Formula & System & Theory & IP [eV] \\
\hline
BN & sheet & PBE & 5.82 \\